Computed values

- I8Rb6Sn (R-3): r2SCAN+rVV10 formation energy -1.46 eV/atom
- Li2ThWN4 (Pc): DFT (r2SCAN) largest coupling of a shear thickness vibration 43.3 %
- HfZrCo2Sb2 (P-4m2), gap: HSE06, wavelength: 365, period: 100, width: 30, height: 150: an index that was given by hand (remark: with an index that was given by hand) wire-grid extinction ratio at 365 nm 61.6 dB, wire-grid transmittance at 365 nm 58 %, film's refractive index n at 365 nm 3.97, film's extinction coefficient k at 365 nm 2.40
- NaSbSnZn (P21): DFT (r2SCAN) volume 26.7 Å³/atom
- Ti3Co3BeB2 (P-62m): DFT-PBEsol volume 10.2 Å³/atom
- Ga2NbRu4Ti(312) surface (P4/mmm): DFT-PBEsol surface energy 2.83 J/m2
- Zr(SeO3)2 (Pa-3), (100) surface: r2SCAN+rVV10 ionization potential 7.28 eV
- lanthanum cuprate (La2CuO4) (Cmce): r2SCAN+U density 7.03 g/cm³, energy above competing phases 22 meV/atom [measured: density 7.03 g/cm³ (single crystal, annealed in N2)]